PtCoAl in No. 62 was studied in MACE-MPA-0 (machine-learned potential), where its formation energy per atom equals -0.56 eV/atom.
VRuFeIn in F-43m was studied in DFT (PBEsol), where its elastic stiffness coefficient c$_{44}$ equals 76.87 GPa, its ν (Hill average) equals 0.340, its isotropic aggregate V$_{P}$ equals 5.821 km/s, its transverse elastic wave velocity in the polycrystal equals 2.864 km/s and its Debye temperature from elastic constants equals 399.6 K.